Calculated properties

r²SCAN+rVV10 gives the reaction Hf(NMe2)4 → Hf(NMe2)3* + NMe2* (dissociative adsorption) on Mo(110), with half a layer of O in threefold hollows (2×1) (1.12 nm² cell) (remark: not checked against measurements) a reaction energy with the separated reactants as the zero of energy, to the product of -3.51 eV and a ΔE_rxn from the separated reactants to the product, at the most favourable site found of -3.79 eV. PBE0-D3(BJ)//ωB97X-D3(BJ) gives gas-phase ligand exchange between WH₃Br₂ and AlH₃ to form WH₄Br and AlH₂Br (remark: not checked against measurements; strong spin-orbit coupling is left out) a ΔH of reaction at 298 K of -2.8 kJ/mol. RPBE gives a supported Ti_4 cluster on bare RuAl(110) (unreacted with the surface) (remark: the same calculation in r2SCAN+rVV10 missed its lab check) a flat-lying to heaped or upright conversion energy of 2.57 eV. r²SCAN+rVV10 predicts that the reaction 1/2 N2(g) → N(surface) on initially bare Ge(100), with buckled dimers (p(2×2)), after adsorbing 9.4 N per nm² (1.28 nm² cell) (remark: this method missed its lab check on metals; a rebuilt layer, which a real surface needn't reach) has an average ΔE of reaction over the coverage range from 6.2 per nm² to the present coverage of -0.07 eV. rev-vdW-DF2 predicts that the reaction acac* + NH3* → Hacac* + NH2* on Ir(100) (Hacac: acetylacetone (enol), acac: acetylacetonate) (remark: not checked against measurements) has a surface reaction energy ΔE, each adsorbate in its own cell of -0.23 eV. HSE predicts that the (Te(Si)–Ge(Si)) defect complex in diamond cubic silicon (net spin 0 μB at charge +2 and 1 μB at charge +1) (remark: such barriers missed their lab check, and real ones can be far lower) has a nonradiative electron capture barrier in the Marcus approximation, charge state +2 before capture of 1.25 eV. rev-vdW-DF2 predicts that an ordered monolayer of the sulfonic acid C4H10O3S (R-SO3H → RSO3* + H*, R = butyl, H* on a surface anion) on bare AlN(10-10) (2.59 molecules per nm², 2 per cell) (remark: not checked against measurements) has an average reaction energy per adsorbate (uncoated surface and gas as reference, negative = favourable) of -5.18 eV and a reaction energy per unit area relative to the uncoated surface and gas-phase molecules (negative = favorable) of -13.4 eV/nm². r²SCAN ΔSCF gives an O atom (of a hydroxyl; neighbours Ga at 1.86 Å (which has 4 O), In at 2.26 Å (5 O); H at 0.986 Å; 0.99 Å from the defect) at interstitial H (charge -1; as a hydroxyl; nearest metals Ga at 2.4 Å, In at 2.7 Å, Ga at 2.8 Å, Ga at 3.1 Å and Ga at 3.2 Å) in a-InGaO (In:Ga = 1:2) (remark: a learned potential made the glass; metals trap two of the electrons, and in HSE06 such forms are almost never as stable as charge +1; includes a lasting rearrangement of the glass; without the cell's charged background, about 0.2 eV higher per unit of positive charge) an O 1s XPS binding energy shift vs. the mean over O atoms in the defect-free film of 0.66 eV. r²SCAN+rVV10 on rescaled r²SCAN geometries predicts that one I atom captured by the Si monovacancy in nickel monosilicide (Pnma, orthorhombic) (I next to 6 Ni and 3 Si, including the vacancy's formation, I taken from I2 gas, removed Si referred to the pure element) (remark: not checked against measurements) has a solution energy E_sol excluding zero-point energy of 3.98 eV and an energy of dissolution (r2SCAN ZPVE included) of 4.01 eV. optB88-vdW//rev-vdW-DF2 gives the reaction Ti(N(CH3)2)2Cl2* + H* → Ti(N(CH3)2)2Cl* + HCl* on Si/Ti-terminated C54-TiSi2(131) (axes a < b < c) (remark: the same calculation in rev-vdW-DF2 missed its lab check; a reactant or product has no intact minimum) an ETS − EIS, with the reactants adsorbed separately as the initial state of 1.58 eV. r²SCAN ΔSCF on r²SCAN+rVV10 geometries gives a surface O atom (bonded to 2 In, and to Hf of the adsorbate; 0.4 Å below the adsorbate-free surface's top heavy atom) beside reacted Hf(NMe2)4 (turned into C8H25HfN4 (with H from the slab, on In and O)) on hydroxylated bixbyite In₂O₃(111) surface with 3.4 bridging OH groups per nm² (coverage 0.56 per nm²) (remark: its lab check passed, but had no case like this; other products may be lower) an O 1s core ionization energy (relative to the vacuum level of the surface with no adsorbate, calibrated using one experimental peak) of 533.81 eV, an O 1s core-level shift with respect to the substrate line of -0.06 eV, an initial-state O 1s chemical shift referenced to the substrate signal of 0.13 eV and a final-state (screening) contribution to the O 1s binding energy shift from the substrate line of -0.19 eV. DD-r²SCAN gives Fe(La) in A-type lanthanum(III) oxide (net spin 6 μB at charge +3 and 7 μB at charge +2, in a metastable form at charge +3) (remark: the same atoms are lower as another defect; may be a broken-symmetry spin state; such values missed their lab check) a vertical transition energy for radiative electron capture, initial charge state +3 of 3.95 eV. r²SCAN+rVV10 predicts that a free-standing (0001) film of 7 cation layers cut from α (corundum, R-3c) Al2O3 (indexed on a 4.8 × 4.8 × 13.0 Å cell, 2×2 cell, bare, doped with 1 Sc for Al per 78 Å² cell, dopants in the second cation layer) (remark: not checked against measurements; the k-mesh can miss a band edge) has an IP (surface near the dopants) of 6.53 eV, an E_vac − E_VBM at the far surface of 6.65 eV, an electron affinity χ on the dopant side of 1.25 eV, an E_vac − E_CBM at the far surface of 1.37 eV and a calculated VBM–CBM gap (counting any surface states) of 5.28 eV. ωB97M-V on a saddle from the learned potential OrbMol-v2 predicts that the homogeneous gas reaction in which RhH(PF₃)₃ oxidatively adds H₂ to afford RhH₃(PF₃)₃ (remark: not checked against measurements; DFT didn't confirm this saddle) has a ΔEel(separated reactants → TS) for step 1 of 2 on the singlet potential energy surface of -8.9 kJ/mol. transition-state theory on rev-vdW-DF2//r²SCAN+rVV10 predicts that the ligand transfer F* + Sn(CH3)4 → CH3* + SnF(CH3)3, which hands CH3 to a top Li atom (originally bonded to 5 F) on LiF(100) (1.18 nm² cell) (remark: r2SCAN+rVV10 missed its lab check on barriers; a lower path may exist; the products lie above the transition state) has a log10(k/s⁻¹) from the adsorbed state at 150 °C of -19.6, a log10(k/s⁻¹) from the adsorbed state at 250 °C of -13.5 and a log10(k/s⁻¹) from the adsorbed state at 350 °C of -9.4. HSE gives the (V(Ga)–Be(Ga)) defect complex in wurtzite gallium(III) nitride (P6₃mc, hexagonal) (net spin 2 μB at charge -2 and 1 μB at charge -3) (remark: the pair isn't bound at some charges; from an extrapolated curve; such barriers missed their lab check, and real ones can be far lower) a classical e⁻ capture barrier (CCD curve crossing, q_initial = -2) of 0.07 eV. r²SCAN+rVV10//rev-vdW-DF2 predicts that the AlCl₃ adsorbate on the Al₃Sc(111) slab with mixed Al–Sc termination and a pre-existing Br adlayer of 7.7 atoms/nm² (1.16 nm² cell) (remark: a rough estimate, and no saddle) has a barrier to passage of the molecule through the surface layer, measured from the gas phase of 0.60 eV. HSE06 on r²SCAN geometries predicts that an In atom (neighbours O at 2.07, 2.09, 2.14, 2.15 and 2.46 Å; nearest metal In at 3.27 Å; 4.1 Å from the defect) at an O vacancy with one H 3.0 Å away (charge 0; as H on metal; the missing O was bonded to 2 Ga and 1 Zn; the metals nearest to the vacant site are Zn at 2.1 Å, In at 2.1 Å, In at 2.5 Å, Ga at 3.2 Å and Ga at 3.6 Å) in amorphous In-Ga-Zn-O (In:Ga:Zn = 2:3:1) (remark: not checked against measurements; a learned potential made the glass; this method's Ga and In couplings were 30 to 70% too small in two measured radicals; the isotropic part lacks core polarization; this form is never the stable one in HSE06) has a Fermi contact term for ¹¹⁵In of 84.1 MHz, a smallest-magnitude principal value of the ¹¹⁵In hyperfine tensor of 83.4 MHz, an intermediate-magnitude principal value of the ¹¹⁵In hyperfine tensor of 83.5 MHz and a ¹¹⁵In hyperfine interaction along the principal axis of strongest coupling of 85.2 MHz. r²SCAN gives an In atom (bonded to 6 O; 2.64 Å from the defect) at interstitial H (charge +1; as a hydroxyl; nearest metals In at 2.4 Å, In at 2.6 Å, In at 2.7 Å, In at 2.8 Å and In at 3.1 Å) in amorphous In-Ga-Zn oxide (In:Ga:Zn = 10:1:1) (remark: such values missed their lab check, which had only other elements; a learned potential made the glass) a C_Q (e²qQ/h) of ¹¹⁵In of 183 MHz and an asymmetry parameter of the nuclear quadrupole interaction of 0.74. RPBE//r²SCAN+rVV10 gives the etch step (*Si)SiF3 + *Ge-F → *Si + *Ge + SiF4(g) (SiF4 leaving, with a neighbour's F; once the site has reacted with 2 F2) on Si₀.₅Ge₀.₅(100)-(2×1), with one F on each dimer atom (at a site where one Si atom starts bonded to F at 1.56, F at 1.59, F at 1.60, Si at 2.34 Å, 1.22 nm² cell) (remark: not checked against measurements; one random arrangement of the alloy; the atom is taken from another neighbour than the equation's) a reaction energy to the separated products, at the best site found of -1.13 eV. HSE gives the (V(O)–Mg(Hf)) defect complex in HZO (Pc, monoclinic) (on the O site with 2 Hf + 1 Zr neighbours at a mean 2.11 Å, net spin 0 μB at charge 0 and 1 μB at charge -1) (remark: the host also self-traps holes; such values missed their lab check) a FWHM at 0 K of the luminescence from hole capture by a centre of charge -1 of 0.52 eV. LAK + Landauer transport predicts that the Ta impurity in a Σ5(001) twist boundary of FCC Cu (substituting for Cu, 3.13 solute atoms per nm²) (remark: the same calculation in r2SCAN missed its lab check on pure metals' clean boundaries; may not be converged) has an excess specific resistance relative to the clean boundary of 0.859 fΩ m², a RA product of 1.02 fΩ m², a 1 − T̄ (T̄ = mean electron transmission probability) of 52.8 % and a Landauer conductance per unit area of 0.5203 ×10¹⁵ S/m². ωB97M-V/SMD//B3LYP-D4 gives acid hydrolysis of the Ge–Si bond in the SiGe cluster model GeH(SiH₃)(OH)-SiH₃ by aqueous H₃O⁺ (3 further explicit waters, etchant at 1 mol/L, direct path with no adduct) (remark: this method missed its lab check; a structure keeps a stray imaginary mode; probably too high, as the hydronium must stay beside the bond) a relative electronic energy of the TS (Ge-O formation, Ge-Si cleavage, one H transfer) vs. separated reactants of 135.5 kJ/mol. rev-vdW-DF2 predicts that the reaction Pt(CH3)3(Cp)* → Pt(cyclo[CCHCHCHCH])(CH3)3* + H* on Si-terminated PtSi(011) (axes b < a < c) precovered with 2.5 H per nm² (1.58 nm² cell) (remark: this method missed its lab check on clean surfaces' barriers) has an Ea from the adsorbed reactant of 0.59 eV and a ΔΔE_TS (covered − clean, each vs. gas phase) of -0.03 eV.